Calculated properties

Calculations on the reaction PH3(g) + H* → PH2* + H2(g) (exchange with a surface group; the two bonds swap partners) at a surface Si atom that is rebonded to a step on stepped H-covered Si(001)-(2×1) with SB steps of the rebonded type (4.73 nm² supercell) with transition-state theory on ωB97M-V//r2SCAN+rVV10 (remark: not checked against measurements) yield a common logarithm of the rate constant in s⁻¹ for the adsorbed reactant to cross the barrier at 800 °C of 0.1.